| Crystal | Space group | Theory | Result |
|---|---|---|---|
| AgSn₂ | I4/mmm | GGA-PBEsol | formation energy 0.00 eV/atom |
| Ga₃LaPd | I-4m2 | DFT-LDA | D_calc 8.098 g/cm^3; average nearest-neighbour interatomic distance 2.641 Å; a-axis length 4.229 Å; c-axis lattice parameter 10.42 Å; avg. NN distance at the Pd site (4 neighbors) 2.521 Å |